Computed values

At the r2SCAN level, rock-salt zirconium monosulfide (Fm-3m) shows a width of the clear window above the lowest plasmon of 0.31 eV, a width of the hyperbolic range of photon energy of 0.00 eV, a chroma C* of 4, a lightness L* of 94, a redness a* of -1 and a yellowness b* of 4. According to r2SCAN+rVV10, BaPtSe6 (R-3) has a static dielectric constant of 15.8. At the r2SCAN level, TeSe2 (C2) shows a density of 5.08 g/cm³, an energy above competing phases of -3 meV/atom and a cohesive energy of 2.45 eV/atom. At the Boltzmann equation in PET-MAD, on a structure that the potential relaxed and DFT didn't level, Rb2Pt3S4 (Fmmm) (temperature: 300) shows a mean lattice thermal conductivity at 300 K by the Boltzmann equation in a learned potential of 1.87 W/(m K), a lattice thermal conductivity in its best direction at 300 K by the Boltzmann equation in a learned potential of 2.96 W/(m K), a lattice thermal conductivity in its worst direction at 300 K by the Boltzmann equation in a learned potential of 0.29 W/(m K), a ratio of the best direction's lattice thermal conductivity to the worst's at 300 K by the Boltzmann equation in a learned potential of 10.13, a mean lattice thermal conductivity with one isotope of each element at 300 K by the Boltzmann equation in a learned potential of 1.89 W/(m K) and a mean width of the phonons, as a share of their frequency, at 300 K by the Boltzmann equation in a learned potential of 2.3 %. At the r2SCAN level, ordered TcSe0.5S1.5 (P-1) shows a volume of 19.9 Å³ per atom. At the PBEsol level, SrCu2Si2 (I4/mmm) shows a phonon-limited resistivity at 300 K along the best direction of 7.38 μΩ cm, a ratio of the highest to the lowest resistivity by direction of 1.54, a phonon-limited resistivity at 77 K by Ziman's formula of 1.29 μΩ cm, a rise of the phonon-limited resistivity with temperature at 300 K of 0.38 % per K, a Drude lifetime of the electrons at 300 K of 15.1 fs and a plasma energy in PBEsol of 5.80 eV. According to r2SCAN+rVV10, Zr2N2IBr (Ama2) has a net magnetic moment of 0.00 μB per atom. According to r2SCAN, CsBF4 (P4/n) has an electronic permittivity of 1.96, a lowest optical vibration of 48 cm⁻¹, a highest vibration at Γ, with the longitudinal shift of 1129 cm⁻¹ and a width of negative permittivity between 770 and 1250 cm⁻¹ of 73 cm⁻¹.